Simulation summary

Au-Al compound AuAl2 [Fm-3m, cubic], V_Al–N complex, N coordinated by 4 Al, one Au displaced from its lattice site onto the Al sublattice, vacancy formation energy included, N from NH3 releasing H2, elemental Al reference; PBEsol on rescaled r2SCAN geometries (remark: not checked against measurements); solution energy E_sol excluding zero-point energy: 2.98 eV; heat of solution with the ZPE correction calculated in r2SCAN: 2.56 eV
WN (tungsten nitride) [Pm-3m, cubic], V_N–F complex, 4 W and 8 N around the F atom, energy to form the vacancy counted, F2 gas as the F source, removed N placed in a pure N reservoir; RPBE on rescaled r2SCAN geometries (remark: not checked against measurements); solution energy E_sol excluding zero-point energy: -1.22 eV; heat of solution with the ZPE correction calculated in r2SCAN: -1.19 eV
Ni interstitial in carbon-doped oxide (SiCOH) with CH3:Si = 2:3, net charge +1, Fermi energy at midgap, cell average over ground-state sites; DD-PBE0 on r2SCAN geometries (remark: not checked against measurements; the glass is a bond-switching model); solution energy referenced to the isolated Ni atom: -1.87 eV
Hf [P6_3/mmc, hexagonal], substitutional Co impurity; optB86b-vdW on r2SCAN geometries (remark: not checked against measurements); dissolution energy of Co, referenced to bulk Co: 0.81 eV
Pd2Si [P-62m], interstitial N, most stable site, N next to 2 Si, N taken from NH3 with release of H2; PBEsol on rescaled r2SCAN geometries (remark: not checked against measurements); solution energy E_sol excluding zero-point energy: 3.19 eV; heat of solution with the ZPE correction calculated in r2SCAN: 2.75 eV
Si44N62H26 supercell representing amorphous SiN:H with 20 at% H, one CO2 molecule, site of lowest insertion energy in one supercell, nearest atom of the unperturbed glass 2.26 Å from its center, tightest contact O–H 2.23 Å; PBE0-D3(BJ) on r2SCAN+rVV10 geometries (remark: not checked against measurements; the glass is a bond-switching model; for the intact gas, which may also react with the glass); gas insertion energy E_ins (w.r.t. the free gas, negative for binding): -0.65 eV
Ti-Al compound TiAl3 [I4/mmm, tetragonal], La dopant on a Ti site, rich conditions defined by equilibrium with the elemental solids or by vacancy formation energies falling to zero, other intermetallic or compound phases disregarded; RPBE on r2SCAN geometries (remark: not checked against measurements); dissolution energy of La from bulk La (Ti-rich): 2.39 eV; dissolution energy of La from bulk La (Al-rich): 0.84 eV
Ta4N5 (tantalum nitride) [I4/m, tetragonal], Cu dopant on a N site, lowest-energy inequivalent site, rich limits bounded by the elemental phases or spontaneous vacancy formation, competing compounds not considered; DFT-r2SCAN (remark: not checked against measurements); dissolution energy of Cu from bulk Cu (Ta-rich): 1.61 eV; dissolution energy of Cu from bulk Cu (N-rich): 3.18 eV
amorphous organosilicate dielectric (SiCOH) averaging 0.33 methyl groups per silicon atom (simulated as Si30C10O55H30), one H2 molecule, at the minimum-energy site of one simulation cell, centre 2.37 Å from the closest atom of the guest-free glass, closest contact H···H = 2.55 Å; PBE0-D3(BJ) on r2SCAN+rVV10 geometries (remark: not checked against measurements; the glass is a bond-switching model); gas insertion energy E_ins (w.r.t. the free gas, negative for binding): -0.13 eV
isolated Ru atom dissolved in sp²-bonded a-BN, net charge +1, Fermi energy at midgap, cell average over ground-state sites; HSE06 on r2SCAN geometries (remark: not checked against measurements; the glass is a bond-switching model; the glass settled further in some cells; this method may prefer other sites); solution energy referenced to the isolated Ru atom: -3.34 eV
Ti2AlN [P63/mmc], W on Al's site; DFT-r2SCAN (remark: not checked against measurements); heat of solution of tungsten (references: bulk W and bulk Al): 1.56 eV
extra K atom in organosilicate glass (SiCOH) with one methyl group to each Si, net charge +1, Fermi energy at midgap, cell average over ground-state sites; HSE06 on r2SCAN geometries (remark: not checked against measurements; the glass is a bond-switching model); solution energy referenced to the isolated K atom: -2.21 eV